r²SCAN predicts that orthorhombic titanium disilicide (Cmcm) has a mean Bader charge on titanium of 1.25 e and a mean Bader charge on silicon of -0.62 e.